Simulation summary

With r²SCAN+rVV10 shifted to the HSE06 gap, we obtain for AgCl₆NaSn (space group No. 163) a long-wavelength limit of the optical refractive index n∞ of 1.89, a high-frequency dielectric constant ε∞ of 3.57, a refractive index at a wavelength of 589 nm of 1.96, a Δn (long-wavelength limit) of 0.006, a refractive-index anisotropy at 589 nm of 0.014 and a V-number of 15.

With r²SCAN+rVV10 shifted to the HSE06 gap, we obtain for InS₃Sb (space group No. 62) a long-wavelength limit of the optical refractive index n∞ of 2.92, a high-frequency dielectric constant ε∞ of 8.52, a refractive index at a wavelength of 589 nm of 3.28, a Δn (long-wavelength limit) of 0.183, a refractive-index anisotropy at 589 nm of 0.247 and a lowest photon energy with direct absorption coefficient α_dir ≥ 1 μm⁻¹ of 2.29 eV.

Calculations on C10H10F2N2O4 (space group P21) with r²SCAN+rVV10 shifted to the HSE06 gap yield a long-wavelength limit of the optical refractive index n∞ of 1.66, a high-frequency dielectric constant ε∞ of 2.75, a refractive index at a wavelength of 589 nm of 1.69, a Δn (long-wavelength limit) of 0.271, a refractive-index anisotropy at 589 nm of 0.303 and a V-number of 35.

Calculations on Cu₂Ge₃O₈ (space group No. 12) with r²SCAN shifted to the HSE06 gap yield a long-wavelength limit of the optical refractive index n∞ of 1.91, a high-frequency dielectric constant ε∞ of 3.64, a refractive index at a wavelength of 589 nm of 1.94, a Δn (long-wavelength limit) of 0.137, a refractive-index anisotropy at 589 nm of 0.160 and a V-number of 34.

With r²SCAN shifted to the HSE06 gap, we obtain for K₂O₃Pb (space group No. 193) a long-wavelength limit of the optical refractive index n∞ of 2.01, a high-frequency dielectric constant ε∞ of 4.03, a refractive index at a wavelength of 589 nm of 2.13, a Δn (long-wavelength limit) of 0.056, a refractive-index anisotropy at 589 nm of 0.066 and a lowest photon energy with direct absorption coefficient α_dir ≥ 1 μm⁻¹ of 2.73 eV.

Calculations on NaPo₂Sc (space group No. 166) with r²SCAN+rVV10 shifted to the HSE06 gap yield a long-wavelength limit of the optical refractive index n∞ of 2.99, a high-frequency dielectric constant ε∞ of 8.91, a refractive index at a wavelength of 589 nm of 3.75, a Δn (long-wavelength limit) of 0.348, a refractive-index anisotropy at 589 nm of 0.843 and a lowest photon energy with direct absorption coefficient α_dir ≥ 1 μm⁻¹ of 1.82 eV.

With r²SCAN+rVV10 shifted to the HSE06 gap, we obtain for AcK₃Pr₂Se₆ (space group No. 12) a long-wavelength limit of the optical refractive index n∞ of 2.25, a high-frequency dielectric constant ε∞ of 5.07, a refractive index at a wavelength of 589 nm of 2.40, a Δn (long-wavelength limit) of 0.124, a refractive-index anisotropy at 589 nm of 0.167 and a V-number of 11.

Calculations on Co2F5 (space group P-1) with r²SCAN+U shifted to the HSE06 gap yield a long-wavelength limit of the optical refractive index n∞ of 1.71, a high-frequency dielectric constant ε∞ of 2.92, a refractive index at a wavelength of 589 nm of 1.79, a Δn (long-wavelength limit) of 0.096, a refractive-index anisotropy at 589 nm of 0.124 and a lowest photon energy with direct absorption coefficient α_dir ≥ 1 μm⁻¹ of 3.01 eV.

With r²SCAN+rVV10 shifted to the HSE06 gap, we obtain for C₁₇H₁₂O₅ (space group No. 4) a long-wavelength limit of the optical refractive index n∞ of 1.88, a high-frequency dielectric constant ε∞ of 3.54, a refractive index at a wavelength of 589 nm of 1.98, a Δn (long-wavelength limit) of 0.416, a refractive-index anisotropy at 589 nm of 0.509 and a V-number of 10.

With r²SCAN shifted to the HSE06 gap, we obtain for K4Ti2(PO4)F9 (space group P21/c) a long-wavelength limit of the optical refractive index n∞ of 1.55, a high-frequency dielectric constant ε∞ of 2.41, a refractive index at a wavelength of 589 nm of 1.57, a Δn (long-wavelength limit) of 0.030, a refractive-index anisotropy at 589 nm of 0.036 and a V-number of 41.

Calculations on α-NbO2 (space group I41/a) with r²SCAN shifted to the HSE06 gap yield a long-wavelength limit of the optical refractive index n∞ of 2.89, a high-frequency dielectric constant ε∞ of 8.37, a refractive index at a wavelength of 589 nm of 2.82, a Δn (long-wavelength limit) of 0.283, a refractive-index anisotropy at 589 nm of 0.666 and a lowest photon energy with direct absorption coefficient α_dir ≥ 1 μm⁻¹ of 1.71 eV. Experiment gives it an electronic permittivity of 7.4 (low-temperature tetragonal, along c, 298 K, IR reflectance oscillator fit).

With r²SCAN shifted to the HSE06 gap, we obtain for Mg₂SSe₂Zn (space group No. 36) a long-wavelength limit of the optical refractive index n∞ of 2.16, a high-frequency dielectric constant ε∞ of 4.65, a refractive index at a wavelength of 589 nm of 2.24, a Δn (long-wavelength limit) of 0.018, a refractive-index anisotropy at 589 nm of 0.022 and a V-number of 18.

With r²SCAN shifted to the HSE06 gap, we obtain for B₂BrLaO₄ (space group No. 2) a long-wavelength limit of the optical refractive index n∞ of 1.80, a high-frequency dielectric constant ε∞ of 3.25, a refractive index at a wavelength of 589 nm of 1.83, a Δn (long-wavelength limit) of 0.031, a refractive-index anisotropy at 589 nm of 0.031 and a V-number of 49.

With r²SCAN shifted to the HSE06 gap, we obtain for K₂Ni₂NpS₄ (space group No. 12) a long-wavelength limit of the optical refractive index n∞ of 2.67, a high-frequency dielectric constant ε∞ of 7.12, a refractive index at a wavelength of 589 nm of 3.84, a Δn (long-wavelength limit) of 0.810, a refractive-index anisotropy at 589 nm of 2.653 and a lowest photon energy with direct absorption coefficient α_dir ≥ 1 μm⁻¹ of 1.89 eV.

Calculations on Ge₂O₈Ra₃Zn (space group No. 164) with r²SCAN shifted to the HSE06 gap yield a long-wavelength limit of the optical refractive index n∞ of 1.88, a high-frequency dielectric constant ε∞ of 3.53, a refractive index at a wavelength of 589 nm of 1.91, a Δn (long-wavelength limit) of 0.038, a refractive-index anisotropy at 589 nm of 0.040 and a V-number of 44.

With r²SCAN+U+rVV10 shifted to the HSE06 gap, we obtain for Cl₈Co₂LiTl₃ (space group No. 164) a long-wavelength limit of the optical refractive index n∞ of 1.89, a high-frequency dielectric constant ε∞ of 3.58, a refractive index at a wavelength of 589 nm of 1.94, a Δn (long-wavelength limit) of 0.081, a refractive-index anisotropy at 589 nm of 0.090 and a V-number of 27.

With r²SCAN+rVV10 shifted to the HSE06 gap, we obtain for Se₂Te₄W₃ (space group No. 187) a long-wavelength limit of the optical refractive index n∞ of 3.65, a high-frequency dielectric constant ε∞ of 13.3, a refractive index at a wavelength of 589 nm of 4.33, a Δn (long-wavelength limit) of 0.805, a refractive-index anisotropy at 589 nm of 1.168 and a lowest photon energy with direct absorption coefficient α_dir ≥ 1 μm⁻¹ of 1.47 eV.

With r²SCAN+rVV10 shifted to the HSE06 gap, we obtain for Br₄IIn (space group No. 15) a long-wavelength limit of the optical refractive index n∞ of 2.01, a high-frequency dielectric constant ε∞ of 4.04, a refractive index at a wavelength of 589 nm of 2.13, a Δn (long-wavelength limit) of 0.568, a refractive-index anisotropy at 589 nm of 0.724 and a V-number of 10.

Calculations on AuBa₈Bi₅ (space group No. 82) with r²SCAN shifted to the HSE06 gap with spin–orbit coupling yield a long-wavelength limit of the optical refractive index n∞ of 3.66, a high-frequency dielectric constant ε∞ of 13.4, a refractive index at a wavelength of 589 nm of 3.07, a Δn (long-wavelength limit) of 0.324, a refractive-index anisotropy at 589 nm of 0.017 and a lowest photon energy with direct absorption coefficient α_dir ≥ 1 μm⁻¹ of 0.71 eV.

Calculations on F₅Rb₂Sb (space group No. 63) with r²SCAN shifted to the HSE06 gap yield a long-wavelength limit of the optical refractive index n∞ of 1.56, a high-frequency dielectric constant ε∞ of 2.42, a refractive index at a wavelength of 589 nm of 1.57, a Δn (long-wavelength limit) of 0.056, a refractive-index anisotropy at 589 nm of 0.060 and a V-number of 45.

Calculations on Ba4BiAsCl2 (space group P2/m) with r²SCAN+rVV10 shifted to the HSE06 gap yield a long-wavelength limit of the optical refractive index n∞ of 2.54, a high-frequency dielectric constant ε∞ of 6.46, a refractive index at a wavelength of 589 nm of 2.84, a Δn (long-wavelength limit) of 0.030, a refractive-index anisotropy at 589 nm of 0.304 and a lowest photon energy with direct absorption coefficient α_dir ≥ 1 μm⁻¹ of 1.31 eV.

Calculations on Cl₆KLiRu (space group No. 163) with r²SCAN+rVV10 shifted to the HSE06 gap yield a long-wavelength limit of the optical refractive index n∞ of 1.95, a high-frequency dielectric constant ε∞ of 3.80, a refractive index at a wavelength of 589 nm of 1.45, a Δn (long-wavelength limit) of 0.062, a refractive-index anisotropy at 589 nm of 0.300 and a lowest photon energy with direct absorption coefficient α_dir ≥ 1 μm⁻¹ of 1.79 eV.

With r²SCAN+rVV10 shifted to the HSE06 gap, we obtain for CuSe₃SmSr (space group No. 63) a long-wavelength limit of the optical refractive index n∞ of 2.60, a high-frequency dielectric constant ε∞ of 6.75, a refractive index at a wavelength of 589 nm of 2.84, a Δn (long-wavelength limit) of 0.081, a refractive-index anisotropy at 589 nm of 0.101 and a lowest photon energy with direct absorption coefficient α_dir ≥ 1 μm⁻¹ of 2.42 eV.

With r²SCAN+U shifted to the HSE06 gap, we obtain for CrO₆TaZr (space group No. 102) a long-wavelength limit of the optical refractive index n∞ of 2.14, a high-frequency dielectric constant ε∞ of 4.60, a refractive index at a wavelength of 589 nm of 2.20, a Δn (long-wavelength limit) of 0.114, a refractive-index anisotropy at 589 nm of 0.119 and a V-number of 30.